Task: estimate the GLLB-SC result for beta-CuCNS (R3m) (+1.6% uniaxial strain along [11-20]) (remark: doubtful).
Answer: electron effective mass 0.53 electron masses

Q: What does r2SCAN give for K$_{2}$NaTa$_{3}$O$_{9}$ (P$\bar{3}$m1, trigonal)?
A: The electron effective mass is 0.42 electron masses.

Task: estimate the HSE06 result for Cd$_{6}$TiO$_{8}$ (Fm$\bar{3}$m, cubic) (pressurized to 6 GPa).
Answer: electron effective mass 0.25 electron masses

Q: What does PBEsol give for Ga$_{4}$Al$_{3}$Sb$_{2}$As$_{5}$ (Imm2, orthorhombic)?
A: The electron effective mass is 0.04 electron masses.